DFT results

Task: estimate the PBE result for CaNi2Ga2Al (Cmcm).
Answer: net magnetization 0.00 μB per atom

Task: estimate the PBEsol result for rock-salt beryllium monoxide (remark: doubtful; without LO-TO splitting).
Answer: highest Γ-point phonon frequency 143 1/cm
As measured, BeO (bromellite, P63mc) has a highest zone-centre phonon of 1097 cm⁻¹ (Raman).

Q: What does r²SCAN+rVV10 give for corundum-type Ti2O3 (R-3c)?
A: The density of electronic states g(E) within roughly 0.2 eV on either side of the Fermi level is 0.516 states/eV per atom.

Task: estimate the PW91 result for monoclinic ordered CuIn0.5Ga0.5O2 (P2/m).
Answer: cell volume per atom 12.9 Å3/atom

Q: What does optB86b-vdW give for PtSb2 (P-3m1)?
A: The density of electronic states g(E) within roughly 0.4 eV on either side of the Fermi level is 0.483 states/eV per atom.

Task: estimate the PET-OMAD-S+D3(BJ) (machine-learned potential) result for Al4TeSeS2 (P3m1).
Answer: incompressibility 37 GPa

Task: estimate the PW91 result for trigonal Ge5C7 (P3m1).
Answer: cell volume per atom 11.9 Å3/atom

Task: estimate the PET-OMAD-S (machine-learned potential) result for ferroelectric lithium metaniobate.
Answer: lowest optical phonon frequency at Γ (imaginary shown as negative) 155.7 1/cm